Simulation summary

crystal & space group & system & functional & result \\
\hline
SrNi5P2 & Immm & - & optPBE-vdW & N(E) within ~0.2 eV of EF 0.703 states/eV per atom \\
scandium iron silicide (ScFeSi) & - & thin (100)-oriented layer, about 10 Å thick (on the ordered crystal's own axes) & DFT (r2SCAN) & N(E) within ~0.2 eV of EF 0.549 states/eV per atom; degree of spin polarisation around EF -35.66 %; maximum atom-resolved spin moment 2.704 Bohr magnetons \\